Computed values

Ba2YAg5S6 (C2/m) | PET-MAD-S 1.6 (machine-learned potential) | volume per atom: 23.3 Å^3/atom
Cr2SiMoC4 (#156), in the Ti2SiMoC4 lattice | DFT-PBEsol | lowest zone-center optical phonon frequency (negative if imaginary): 86.19 cm-1
Hf-Zr-Mo compound HfZrMo2 (#123), in the HfTaMo2 lattice | TPSS | calculated energy band gap: 0.00 eV
ZnHg3SeTe3 (#6) | BEEF-vdW | volume per atom: 34.6 Å^3/atom
Zr2HfN3 (Immm) | DFT (r2SCAN) | ρ: 9.368 g cm⁻³ | ⟨d_NN⟩: 2.263 Å | cell length a: 3.228 Å | lattice parameter b: 4.562 Å | lattice parameter c: 9.701 Å | ⟨d⟩ from the Hf site to its 6 NNs: 2.257 Å
CuSiAsO (R3m) | SevenNet-0 (machine-learned potential) | lowest zone-center optical phonon frequency (negative if imaginary): 38.72 cm-1
strontium scandium niobium oxide Sr2ScNbO6 (#12), under +1.2% shear between [001] and [010] | DFT (r2SCAN) | ⟨d_NN⟩: 2.106 Å | shortest O–X distance (X in the first shell): 1.986 Å | maximum distance from O to its first-shell neighbors: 2.096 Å
W-Cu-Al compound WCu4Al (#65) | DFT-PBEsol | calculated energy band gap: 0.00 eV